Task: estimate the optB88-vdW//rev-vdW-DF2 result for the reaction W(CO)6(g) + 6 H2O(g) → W(s) + 6 CO2(g) + 6 H2(g) (remark: this method missed its lab check, putting depositions too far uphill).
Answer: reaction energy from total electronic energies 0.40 eV, Δ<sub>r</sub>G at 200 °C, p<sub>i</sub> = 1 bar for every gas -2.89 eV, Δ<sub>r</sub>G at 300 °C, p<sub>i</sub> = 1 bar for every gas -3.37 eV and Δ<sub>r</sub>G at 400 °C, p<sub>i</sub> = 1 bar for every gas -3.86 eV

Q: What does rev-vdW-DF2 give for the reaction Mo((CH3)3CN)2(N(CH3)2)2(g) + Si2H6(g) → MoSi2(s) + (CH3)3CNH2(g) + CH3C(CH2)CH3(g) + 2 CH3NCH2(g) + 7/2 H2(g) + 1/2 N2(g) (remark: this method missed its lab check, putting depositions too far uphill)?
A: The reaction energy from total electronic energies is 0.51 eV, the Δ<sub>r</sub>G at 200 °C, p<sub>i</sub> = 1 bar for every gas is -3.71 eV, the Δ<sub>r</sub>G at 300 °C, p<sub>i</sub> = 1 bar for every gas is -4.49 eV and the Δ<sub>r</sub>G at 400 °C, p<sub>i</sub> = 1 bar for every gas is -5.27 eV.

Task: estimate the rev-vdW-DF2 result for the reaction 3/2 ScCp2Cl(g) + SiH4(g) → ScSi(s) + 1/2 ScCl3(g) + 3 CpH(g) + 1/2 H2(g) (remark: this method missed its lab check, putting depositions too far uphill).
Answer: reaction energy from total electronic energies 2.43 eV, Δ<sub>r</sub>G at 200 °C, p<sub>i</sub> = 1 bar for every gas 1.38 eV, Δ<sub>r</sub>G at 300 °C, p<sub>i</sub> = 1 bar for every gas 1.15 eV and Δ<sub>r</sub>G at 400 °C, p<sub>i</sub> = 1 bar for every gas 0.92 eV

Task: estimate the optB88-vdW//rev-vdW-DF2 result for the reaction Ni(iPr-dad)2(g) + 6 N2H4(g) → Ni(s) + 16 HCN(g) + 20 H2(g) (iPr-dad: 1,4-diisopropyl-1,4-diazabutadiene) (remark: this method missed its lab check, putting depositions too far uphill).
Answer: reaction energy from total electronic energies 22.84 eV, Δ<sub>r</sub>G at 200 °C, p<sub>i</sub> = 1 bar for every gas -2.30 eV, Δ<sub>r</sub>G at 300 °C, p<sub>i</sub> = 1 bar for every gas -6.39 eV and Δ<sub>r</sub>G at 400 °C, p<sub>i</sub> = 1 bar for every gas -10.54 eV

Q: What does rev-vdW-DF2 give for the reaction Ni(acac)2(g) + 3 SiH2I2(g) → NiSi(s) + 2 SiI3OC(CH3)(CHC(CH3)(O))(g) + 3 H2(g) (acac: acetylacetonate) (remark: this method missed its lab check, putting depositions too far uphill)?
A: The reaction energy from total electronic energies is -2.54 eV, the Δ<sub>r</sub>G at 200 °C, p<sub>i</sub> = 1 bar for every gas is -2.73 eV, the Δ<sub>r</sub>G at 300 °C, p<sub>i</sub> = 1 bar for every gas is -2.76 eV and the Δ<sub>r</sub>G at 400 °C, p<sub>i</sub> = 1 bar for every gas is -2.79 eV.

Q: What does rev-vdW-DF2 give for the reaction Ru(CH2CHCHCH2)(PhEt)(g) + 13 O2(g) → Ru(s) + 12 CO2(g) + 6 H2(g) + 2 H2O(g) (PhEt: ethylbenzene) (remark: this method missed its lab check, putting depositions too far uphill)?
A: The reaction energy from total electronic energies is -52.34 eV, the Δ<sub>r</sub>G at 200 °C, p<sub>i</sub> = 1 bar for every gas is -56.29 eV, the Δ<sub>r</sub>G at 300 °C, p<sub>i</sub> = 1 bar for every gas is -56.97 eV and the Δ<sub>r</sub>G at 400 °C, p<sub>i</sub> = 1 bar for every gas is -57.66 eV.

Q: What does r²SCAN+rVV10//rev-vdW-DF2 give for the reaction TiCpCl3(g) + 7/2 SiH4(g) → TiSi2(s) + CpH(g) + 3/2 SiCl2(g) + 13/2 H2(g) (remark: this method missed its lab check, putting depositions too far uphill)?
A: The reaction energy from total electronic energies is 3.29 eV, the Δ<sub>r</sub>G at 200 °C, p<sub>i</sub> = 1 bar for every gas is 0.49 eV, the Δ<sub>r</sub>G at 300 °C, p<sub>i</sub> = 1 bar for every gas is -0.04 eV and the Δ<sub>r</sub>G at 400 °C, p<sub>i</sub> = 1 bar for every gas is -0.58 eV.

Task: estimate the r²SCAN+rVV10//rev-vdW-DF2 result for the reaction Ni(dmap)2(g) → Ni(s) + 3 C(s) + CO2(g) + N2(g) + 6 CH4(g) (dmap: 1-dimethylamino-2-propoxide) (remark: this method missed its lab check, putting depositions too far uphill).
Answer: reaction energy from total electronic energies -3.03 eV, Δ<sub>r</sub>G at 200 °C, p<sub>i</sub> = 1 bar for every gas -8.68 eV, Δ<sub>r</sub>G at 300 °C, p<sub>i</sub> = 1 bar for every gas -9.73 eV and Δ<sub>r</sub>G at 400 °C, p<sub>i</sub> = 1 bar for every gas -10.75 eV

Q: What does optB88-vdW//rev-vdW-DF2 give for the reaction 2 MoOCl4(g) + B2H6(g) → Mo(s) + MoO2Cl2(g) + 2 BCl3(g) + 3 H2(g) (remark: this method missed its lab check, putting depositions too far uphill)?
A: The reaction energy from total electronic energies is -1.45 eV, the Δ<sub>r</sub>G at 200 °C, p<sub>i</sub> = 1 bar for every gas is -3.59 eV, the Δ<sub>r</sub>G at 300 °C, p<sub>i</sub> = 1 bar for every gas is -3.96 eV and the Δ<sub>r</sub>G at 400 °C, p<sub>i</sub> = 1 bar for every gas is -4.33 eV.

Task: estimate the rev-vdW-DF2 result for the reaction CoH(PF3)4(g) + 7/6 (CH3)2NNH2(g) → Co(s) + 4 PF3(g) + HCN(g) + 4/3 CH4(g) + 4/3 NH3(g) (remark: this method missed its lab check, putting depositions too far uphill).
Answer: reaction energy from total electronic energies 1.35 eV, Δ<sub>r</sub>G at 200 °C, p<sub>i</sub> = 1 bar for every gas -3.18 eV, Δ<sub>r</sub>G at 300 °C, p<sub>i</sub> = 1 bar for every gas -4.04 eV and Δ<sub>r</sub>G at 400 °C, p<sub>i</sub> = 1 bar for every gas -4.89 eV

Task: estimate the optB88-vdW//rev-vdW-DF2 result for the reaction 1/8 [Al(N(CH3)2)3]2(g) + Cu(P(CH3)3)Cp(g) + 1/4 H2(g) → Cu(s) + 1/4 Al(N(CH3)2)2Cp(g) + 3/4 CpH(g) + P(CH3)3(g) + 1/4 CH3NCH2(g) (remark: this method missed its lab check, putting depositions too far uphill).
Answer: reaction energy from total electronic energies 0.21 eV, Δ<sub>r</sub>G at 200 °C, p<sub>i</sub> = 1 bar for every gas -0.46 eV, Δ<sub>r</sub>G at 300 °C, p<sub>i</sub> = 1 bar for every gas -0.58 eV and Δ<sub>r</sub>G at 400 °C, p<sub>i</sub> = 1 bar for every gas -0.71 eV

Task: estimate the RPBE//rev-vdW-DF2 result for the reaction 5 Ti(C6H6)2(g) + 3/2 Si3H8(g) → Ti5Si3(s) + 10 C6H6(g) + 3 H2(g) + 3/2 SiH4(g) (remark: this method missed its lab check, putting depositions too far uphill).
Answer: reaction energy from total electronic energies -8.58 eV, Δ<sub>r</sub>G at 200 °C, p<sub>i</sub> = 1 bar for every gas -13.19 eV, Δ<sub>r</sub>G at 300 °C, p<sub>i</sub> = 1 bar for every gas -14.13 eV and Δ<sub>r</sub>G at 400 °C, p<sub>i</sub> = 1 bar for every gas -15.07 eV

Task: estimate the optB88-vdW//rev-vdW-DF2 result for the reaction TiI4(g) + 1/2 Si2Cl6(g) + 7/2 H2(g) → TiSi(s) + 3 HCl(g) + 4 HI(g) (remark: this method missed its lab check, putting depositions too far uphill).
Answer: reaction energy from total electronic energies 5.61 eV, Δ<sub>r</sub>G at 200 °C, p<sub>i</sub> = 1 bar for every gas 4.09 eV, Δ<sub>r</sub>G at 300 °C, p<sub>i</sub> = 1 bar for every gas 3.80 eV and Δ<sub>r</sub>G at 400 °C, p<sub>i</sub> = 1 bar for every gas 3.51 eV

Q: What does r²SCAN+rVV10//rev-vdW-DF2 give for the reaction Ru(EtCp)2(g) + Al(CH3)3(g) → RuAl(s) + 14/3 CH3CCH(g) + 11/12 C2H4(g) + 7/6 CH4(g) (remark: this method missed its lab check, putting depositions too far uphill)?
A: The reaction energy from total electronic energies is 7.74 eV, the Δ<sub>r</sub>G at 200 °C, p<sub>i</sub> = 1 bar for every gas is 3.58 eV, the Δ<sub>r</sub>G at 300 °C, p<sub>i</sub> = 1 bar for every gas is 2.79 eV and the Δ<sub>r</sub>G at 400 °C, p<sub>i</sub> = 1 bar for every gas is 2.02 eV.

Task: estimate the optB88-vdW//rev-vdW-DF2 result for the reaction Pt(MeCp)(CH3)3(g) + 41/4 O2(g) → Pt(s) + 9 CO2(g) + 11/2 H2(g) + 5/2 H2O(g) (remark: this method missed its lab check, putting depositions too far uphill).
Answer: reaction energy from total electronic energies -41.79 eV, Δ<sub>r</sub>G at 200 °C, p<sub>i</sub> = 1 bar for every gas -45.35 eV, Δ<sub>r</sub>G at 300 °C, p<sub>i</sub> = 1 bar for every gas -45.95 eV and Δ<sub>r</sub>G at 400 °C, p<sub>i</sub> = 1 bar for every gas -46.57 eV

Task: estimate the rev-vdW-DF2 result for the reaction Ir(hfac)(CO)2(g) + 15/4 O2(g) → Ir(s) + 3 CF2O(g) + 4 CO2(g) + 1/2 H2O(g) (hfac: hexafluoroacetylacetonate) (remark: this method missed its lab check, putting depositions too far uphill).
Answer: reaction energy from total electronic energies -16.14 eV, Δ<sub>r</sub>G at 200 °C, p<sub>i</sub> = 1 bar for every gas -18.12 eV, Δ<sub>r</sub>G at 300 °C, p<sub>i</sub> = 1 bar for every gas -18.52 eV and Δ<sub>r</sub>G at 400 °C, p<sub>i</sub> = 1 bar for every gas -18.92 eV

Task: estimate the optB88-vdW//rev-vdW-DF2 result for the reaction Mo((CH3)3CN)2(N(CH3)2)2(g) + N2H4(g) → MoN(s) + 2 CH3C(CH2)CH3(g) + 4 HCN(g) + 7 H2(g) + 1/2 N2(g) (remark: this method missed its lab check, putting depositions too far uphill).
Answer: reaction energy from total electronic energies 7.32 eV, Δ<sub>r</sub>G at 200 °C, p<sub>i</sub> = 1 bar for every gas -2.25 eV, Δ<sub>r</sub>G at 300 °C, p<sub>i</sub> = 1 bar for every gas -3.83 eV and Δ<sub>r</sub>G at 400 °C, p<sub>i</sub> = 1 bar for every gas -5.44 eV

Task: estimate the optB88-vdW//rev-vdW-DF2 result for the reaction 2 Ni(PF3)4(g) + 27 Al(CH3)3(g) + 57/2 H2(g) → Ni2Al3(s) + 24 Al(CH3)2F(g) + 33 CH4(g) + 8 PH3(g) (remark: this method missed its lab check, putting depositions too far uphill).
Answer: reaction energy from total electronic energies -44.37 eV, Δ<sub>r</sub>G at 200 °C, p<sub>i</sub> = 1 bar for every gas -46.24 eV, Δ<sub>r</sub>G at 300 °C, p<sub>i</sub> = 1 bar for every gas -47.23 eV and Δ<sub>r</sub>G at 400 °C, p<sub>i</sub> = 1 bar for every gas -48.08 eV

Q: What does RPBE//rev-vdW-DF2 give for the reaction Ni(EtCp)2(g) + 1/2 [Al(N(CH3)2)3]2(g) → NiAl(s) + 2 cyclo[C(CHCH3)CHCHCHCH](g) + 3/2 HN(CH3)2(g) + 3/2 CH3NCH2(g) + H2(g) (remark: this method missed its lab check, putting depositions too far uphill)?
A: The reaction energy from total electronic energies is 2.02 eV, the Δ<sub>r</sub>G at 200 °C, p<sub>i</sub> = 1 bar for every gas is -1.89 eV, the Δ<sub>r</sub>G at 300 °C, p<sub>i</sub> = 1 bar for every gas is -2.61 eV and the Δ<sub>r</sub>G at 400 °C, p<sub>i</sub> = 1 bar for every gas is -3.32 eV.

Task: estimate the r²SCAN+rVV10//rev-vdW-DF2 result for the reaction Rh(EtCp)(chd)(g) + 7 NH3(g) → Rh(s) + C6H6(g) + 7 HCN(g) + 25/2 H2(g) (chd: 1,3-cyclohexadiene) (remark: this method missed its lab check, putting depositions too far uphill).
Answer: reaction energy from total electronic energies 16.97 eV, Δ<sub>r</sub>G at 200 °C, p<sub>i</sub> = 1 bar for every gas 6.04 eV, Δ<sub>r</sub>G at 300 °C, p<sub>i</sub> = 1 bar for every gas 4.37 eV and Δ<sub>r</sub>G at 400 °C, p<sub>i</sub> = 1 bar for every gas 2.66 eV

Q: What does RPBE//rev-vdW-DF2 give for the reaction Cu(hfac)(cod)(g) + 3 [Al(CH3)2Cl]2(g) → CuAl2(s) + Al(hfac)(CH3)2(g) + 3 Al(CH3)Cl2(g) + cod(g) + 7/3 CH3CCH(g) + 35/6 H2(g) (cod: 1,5-cyclooctadiene, hfac: hexafluoroacetylacetonate) (remark: this method missed its lab check, putting depositions too far uphill)?
A: The reaction energy from total electronic energies is 7.61 eV, the Δ<sub>r</sub>G at 200 °C, p<sub>i</sub> = 1 bar for every gas is 0.63 eV, the Δ<sub>r</sub>G at 300 °C, p<sub>i</sub> = 1 bar for every gas is -0.58 eV and the Δ<sub>r</sub>G at 400 °C, p<sub>i</sub> = 1 bar for every gas is -1.78 eV.

Q: What does optB88-vdW//rev-vdW-DF2 give for 5 MoCl<sub>4</sub> + 32 SiHCl<sub>3</sub> → Mo<sub>5</sub>Si<sub>3</sub> + 29 SiCl<sub>4</sub> + 16 H<sub>2</sub> (Mo<sub>5</sub>Si<sub>3</sub> solid, all other species gaseous) (remark: this method missed its lab check, putting depositions too far uphill)?
A: The reaction energy from total electronic energies is -13.59 eV, the Δ<sub>r</sub>G at 200 °C, p<sub>i</sub> = 1 bar for every gas is -14.75 eV, the Δ<sub>r</sub>G at 300 °C, p<sub>i</sub> = 1 bar for every gas is -14.87 eV and the Δ<sub>r</sub>G at 400 °C, p<sub>i</sub> = 1 bar for every gas is -15.01 eV.

Task: estimate the optB88-vdW//rev-vdW-DF2 result for the reaction Co(iPr-dad)2(g) + 8 SiH2I2(g) → CoSi2(s) + 2 CH3CCH(g) + 3 C2H4(g) + 6 SiI2(g) + 4 HCN(g) + 10 H2(g) + 4 HI(g) (iPr-dad: 1,4-diisopropyl-1,4-diazabutadiene) (remark: this method missed its lab check, putting depositions too far uphill).
Answer: reaction energy from total electronic energies 21.96 eV, Δ<sub>r</sub>G at 200 °C, p<sub>i</sub> = 1 bar for every gas 5.87 eV, Δ<sub>r</sub>G at 300 °C, p<sub>i</sub> = 1 bar for every gas 2.99 eV and Δ<sub>r</sub>G at 400 °C, p<sub>i</sub> = 1 bar for every gas 0.09 eV

Q: What does RPBE//rev-vdW-DF2 give for the reaction Ni(EtCp)2(g) + Si2H6(g) → NiSi2(s) + EtCpH(g) + cyclo[C(CHCH3)CHCHCHCH](g) + 3 H2(g) (EtCpH: 1-ethylcyclopentadiene) (remark: this method missed its lab check, putting depositions too far uphill)?
A: The reaction energy from total electronic energies is -1.10 eV, the Δ<sub>r</sub>G at 200 °C, p<sub>i</sub> = 1 bar for every gas is -2.94 eV, the Δ<sub>r</sub>G at 300 °C, p<sub>i</sub> = 1 bar for every gas is -3.28 eV and the Δ<sub>r</sub>G at 400 °C, p<sub>i</sub> = 1 bar for every gas is -3.62 eV.